{"formula": "La2Fe2GaGe3", "sg": "P1", "xc": "DFT (r2SCAN)", "calculated density [g/cm3]": 6.95, "energy relative to competing phases [meV per atom]": 43, "cohesive energy (E_coh) [eV/atom]": 4.54, "density of states at the Fermi energy [per eV per atom]": 0.38}
{"formula": "TiW7", "sg": "P4/mmm", "xc": "the RPA on formation and cohesion (on r²SCAN's orbitals)", "atomisation energy per atom within the random phase approximation (RPA) [eV/atom]": 7.99}
{"formula": "Li4BeSiO2N2", "sg": "Pmmn", "xc": "DFT (r2SCAN)", "theoretical minimum direct band gap [eV]": 3.69}
{"formula": "GaMoO3", "sg": "R-3", "xc": "r²SCAN+U", "average volume per atom [A^3/atom]": 11}